DFT results

formula & space group & system & method & remark & result \\
\hline
alpha-aluminum oxide & R$\bar{3}$c, #167 & C–O defect pair (C$_\text{Al}$–O$_\text{i}$), most stable geometry for each charge state & hybrid DFT (HSE06) & not checked against measurements & ΔE$_{form}$ at ε$_{vol}$ = -1.5% (hydrostatic), q = +1, E$_F$ at VBM 230 meV; ΔE$_{form}$ at ε$_{vol}$ = +1.5% (hydrostatic), q = +1, E$_F$ at VBM -236 meV; strain-induced shift in formation energy under -2% in-plane biaxial strain on (001), q = +1, E$_F$ = E$_{VBM}$ 721 meV; strain-induced shift in formation energy under +2% in-plane biaxial strain on (001), q = +1, E$_F$ = E$_{VBM}$ -551 meV; strain-induced shift in formation energy for the lowest-energy defect orientation, uniaxial stress along [100], -1% strain, q = +1, E$_F$ = E$_{VBM}$ 108 meV; strain-induced shift in formation energy for the lowest-energy defect orientation, uniaxial stress along [100], +1% strain, q = +1, E$_F$ = E$_{VBM}$ -138 meV \\
α-quartz silica & - & P–O defect pair (P$_\text{Si}$–O$_\text{i}$), most stable geometry for each charge state & hybrid DFT (HSE06) & the supercell may bias an open shell's anisotropy; not checked against measurements & change in defect formation energy at -1.5% volumetric strain under hydrostatic deformation, charge state 0 13 meV; change in defect formation energy at +1.5% volumetric strain under hydrostatic deformation, charge state 0 -7 meV; formation enthalpy change of the defect in charge state 0 with -2% equibiaxial strain in the (001) plane 23 meV; formation enthalpy change of the defect in charge state 0 with +2% equibiaxial strain in the (001) plane 27 meV; ΔE$_{form}$ (-1% strain, uniaxial stress ∥ [100], q = 0, most stable orientation) -3 meV; ΔE$_{form}$ (+1% strain, uniaxial stress ∥ [100], q = 0, most stable orientation) -3 meV \\
β-gallium(III) oxide & C2/m, #12 & substitutional Zr on the Ga site (Zr$_\text{Ga}$), most stable geometry for each charge state & hybrid DFT (HSE06) & not checked against measurements & ΔE$_{form}$ at ε$_{vol}$ = -1.5% (hydrostatic), q = +1, E$_F$ at VBM 143 meV; ΔE$_{form}$ at ε$_{vol}$ = +1.5% (hydrostatic), q = +1, E$_F$ at VBM -139 meV; strain-induced shift in formation energy under -2% in-plane biaxial strain on (001), q = +1, E$_F$ = E$_{VBM}$ 269 meV; strain-induced shift in formation energy under +2% in-plane biaxial strain on (001), q = +1, E$_F$ = E$_{VBM}$ -171 meV; formation energy change ΔE$_{form}$ at the VBM for defect charge +1 (uniaxial stress ∥ [100], -1% strain) 22 meV; formation energy change ΔE$_{form}$ at the VBM for defect charge +1 (uniaxial stress ∥ [100], +1% strain) -20 meV \\
diamond cubic Si & Fd-3m & Ga on Si's site, in its lowest form at each charge & hybrid DFT (HSE06) & - & ΔE$_{form}$ at ε$_{vol}$ = -1.5% (hydrostatic), q = -1, E$_F$ at VBM 30 meV; ΔE$_{form}$ at ε$_{vol}$ = +1.5% (hydrostatic), q = -1, E$_F$ at VBM -31 meV; strain-induced shift in formation energy under -2% in-plane biaxial strain on (001), q = -1, E$_F$ = E$_{VBM}$ -49 meV; strain-induced shift in formation energy under +2% in-plane biaxial strain on (001), q = -1, E$_F$ = E$_{VBM}$ -222 meV; formation energy change ΔE$_{form}$ at the VBM for defect charge -1 (uniaxial stress ∥ [110], -1% strain) -62 meV; formation energy change ΔE$_{form}$ at the VBM for defect charge -1 (uniaxial stress ∥ [110], +1% strain) -52 meV \\